Calculated properties

[optB88-vdW//rev-vdW-DF2] the reaction Ru(Me-amd)2(CO)2* → Ru(Me-amd)(CO)2* + Me-amd* on Ru(0001) precovered with 10.1 H per nm², 1.59 nm² cell, Me-amd: N,N'-dimethylacetamidinate (remark: the same calculation in rev-vdW-DF2 missed its lab check on clean surfaces' barriers; the search may have missed a lower arrangement of the layer; DFT didn't follow the whole path; the clean surface's value is doubtful): difference in gas-referenced transition-state energy between the covered and clean surfaces (covered − clean) = 0.70 eV
[r2SCAN on r2SCAN+rVV10 geometries] pristine monoclinic ZrO2(-111), surface Zr atom (bonded to 6 O, and to F of the adsorbate; 0.8 Å below the adsorbate-free surface's top heavy atom; one of 2 alike) beside reacted hexafluorobutadiene (split into C4F4 (on O and Zr) and 2 × F (on Zr)), adsorbed at a surface density of 0.75 × 10¹⁴ per cm² (remark: other products may be lower): Zr Bader charge (ground state) = 2.70 e, Bader atomic charge q(Zr) in the core-hole final state, hole charge counted = 2.77 e, highest minus lowest initial-state Zr 3d5/2 core-level shift (CLS) among like atoms = 0.24 eV